Computed values

Calculations on Ru(tmm)(CO)3 adsorbed on Ru/Si-terminated CsCl-type RuSi(110) (tmm: trimethylenemethane) with detailed balance with unit sticking on rev-vdW-DF2 (remark: this method missed its lab check on binding energies) yield a log10 of the desorption rate constant in s⁻¹ (200 °C) of 12.1, a log10 of the desorption rate constant in s⁻¹ (300 °C) of 12.8 and a log10 of the desorption rate constant in s⁻¹ (400 °C) of 13.3. With harmonic transition-state theory on r2SCAN+rVV10//rev-vdW-DF2, we obtain for the reaction HN(CH3)2* → CH3NHCH2* + H* on Cu(111) (remark: the same calculation in rev-vdW-DF2 missed its lab check on barriers) a log10 of the forward rate constant in s⁻¹ (200 °C) of 0.5, a log10 of the forward rate constant in s⁻¹ (300 °C) of 2.8, a log10 of the forward rate constant in s⁻¹ (400 °C) of 4.4, a log10 of the backward rate constant in s⁻¹ (300 °C, per site at unit coverages) of 8.1 and a log10 of the reaction probability per collision from the gas (300 °C) of -5.2.